DFT results

r²SCAN+rVV10 gives Y3Ba2S6 (C2/m) a net magnetic moment μ of 0.00 μB/atom. r²SCAN+rVV10 predicts that SrRb4Cl6 (R-3c) has a net magnetic moment μ of 0.00 μB/atom. r²SCANh predicts that CdHg2Te3 (Cc) has a net magnetic moment μ of 0.00 μB/atom. r2SCAN gives Ru2Sc3Li (P4/mmm) a net magnetic moment μ of 0.00 μB/atom. r²SCANh gives Cu2SiTe2Se (Cmc21) a net magnetic moment μ of 0.00 μB/atom. HSE06 gives SnTiO3 (R-3) a net magnetic moment μ of 0.00 μB/atom. PBEsol gives Ga16CdPb7Te16Se16 (C2) a net magnetic moment μ of 0.00 μB/atom. PBE0 gives HfIn2O5 (Pnma) a net magnetic moment μ of 0.00 μB/atom. r2SCAN gives GaCsH3 (C2/m) a net magnetic moment μ of 0.00 μB/atom. r2SCAN predicts that ZnAu5Pd2 (P4mm) has a net magnetic moment μ of 0.00 μB/atom. r2SCAN predicts that La3InTe2 (Immm) has a net magnetic moment μ of 0.00 μB/atom. r²SCAN+U gives Ruddlesden-Popper Fe3Sr4O10 (remark: the magnetic order is undecided) a net magnetic moment μ of 0.71 μB/atom. r²SCAN+U+rVV10 gives Mo2O3 (R-3c) a net magnetic moment μ of 0.00 μB/atom. r²SCAN+U+rVV10 gives Mg4VO5 (I4/m) a net magnetic moment μ of 0.00 μB/atom. r2SCAN gives TiY2N3 (Immm) a net magnetic moment μ of 0.00 μB/atom. PBEsol predicts that TaZr2C3 (I4/mmm) has a net magnetic moment μ of 0.00 μB/atom. r²SCAN+rVV10 predicts that Ga2ZnGeN4 (I-42m) has a net magnetic moment μ of 0.00 μB/atom. HSE06 gives Ti5BaO11 (P21/c) a net magnetic moment μ of 0.00 μB/atom. r2SCAN predicts that CoTaSi (Pnma) has a net magnetic moment μ of 0.00 μB/atom. r2SCAN predicts that CrGeO2 (R-3m) has a net magnetic moment μ of 0.00 μB/atom. PBEsol gives ZnPt6Ta (P4/mmm) a net magnetic moment μ of 0.00 μB/atom. HSE06+D3 predicts that GaCdAgTe3 (Cm) has a net magnetic moment μ of 0.00 μB/atom. r²SCANh predicts that Rh8Ag7NaS16 (Cm) has a net magnetic moment μ of 0.00 μB/atom. r²SCAN+rVV10 gives MoTa2S6 (Cm) a net magnetic moment μ of 0.00 μB/atom. r2SCAN predicts that Nb32ZnMg15O96 (C2) has a net magnetic moment μ of 0.00 μB/atom. r2SCAN predicts that Pd7Np (Fm-3m) has a net magnetic moment μ of 0.00 μB/atom. r2SCAN gives B2 VRu (Pm-3m) a net magnetic moment μ of 0.40 μB/atom. r2SCAN predicts that Sn4Y10C3 (I4/mmm) has a net magnetic moment μ of 0.00 μB/atom. r2SCAN predicts that Ti26Zr27C54As (P-1) has a net magnetic moment μ of 0.00 μB/atom. r²SCAN+rVV10 gives Nb10C7 (C2/m) a net magnetic moment μ of 0.00 μB/atom. r²SCANh gives Zn16PbGe8Si7N32 (P1) a net magnetic moment μ of 0.00 μB/atom. vdW-DF-cx predicts that scheelite-type MoSrO4 has a net magnetic moment μ of 0.00 μB/atom.